Calculated properties

compound & theory & assured electron DOS mass m_de calculated with the HSE06 hybrid functional [m_e] \\
\hline
defect chalcopyrite HgIn2Te4 & HSE06 & 0.11 \\